DFT results

Calculations on the (110) surface of Fe2PtPd (Pmmm) (8.7 Å film) with vdW-DF yield a net magnetization of 1.7 μ_B/atom.
With GGA-PBE, we obtain for alpha-Co (P6₃/mmc, hexagonal) a net magnetization of 1.5 μ_B/atom. Experimentally, Co (P63/mmc) has a saturation moment per atom of 1.71 μB (298 K).
Calculations on a two-dimensional crystal of MnFeP₂Te₆ with GGA-PBEsol (remark: doubtful) yield a net magnetization of 0.3 μ_B/atom.
With GGA-PBEsol, we obtain for a (001)-oriented surface of MnFe₂Ni₃ (P2/m, monoclinic) (12.2 Å slab) a net magnetization of 1.7 μ_B/atom.
With r2SCAN+rVV10, we obtain for a film with its surfaces parallel to the (0001) planes of RhPd₂ (~14 Å thick ({111} of the parent cubic lattice), outermost Pd replaced by Pt) a net magnetization of 0.8 μ_B/atom.
Calculations on a (100)-oriented surface of Mn₂AlB₂ MAB phase (7.2 Å slab) with GGA-PBEsol yield a net magnetization of 0.6 μ_B/atom.
With r²SCAN, we obtain for the (001) surface of Ti2CrN3 (Immm) (4.4 Å film) a net magnetization of 0.4 μ_B/atom.
With GGA-PBEsol, we obtain for a film with its surfaces parallel to the (111) planes of Cr (≈11 Å thick, Cr → Co substitution at the outermost Cr sites) a net magnetization of 0.2 μ_B/atom.
With AM05, we obtain for Fe₂Co₃MnNi₂ (Pmmm, orthorhombic) a net magnetization of 1.7 μ_B/atom.
Calculations on TaV2MoO6 (R3) with vdW-DF (remark: doubtful) yield a net magnetization of 0.3 μ_B/atom.
With DFT-LDA, we obtain for InVSe₄ (P2/m, monoclinic) a net magnetization of 0.0 μ_B/atom.
Calculations on the (010) surface of Fe5CoNi2 (Cmm2) (3.8 Å film) with GGA-PBEsol yield a net magnetization of 2.1 μ_B/atom.
With PBE+D3(BJ), we obtain for VSnSe₄ (P2/m, monoclinic) a net magnetization of 0.1 μ_B/atom.
Calculations on PdNi2 (P-3m1) with r²SCAN yield a net magnetization of 0.6 μ_B/atom.
Calculations on the (11-20) surface of AgCrS2 (R3m) (5.3 Å film) with r²SCAN yield a net magnetization of 0.8 μ_B/atom.
Calculations on the (110) surface of CoNiSi2 (Pmm2) (8.6 Å film) with GGA-PBEsol yield a net magnetization of 0.0 μ_B/atom.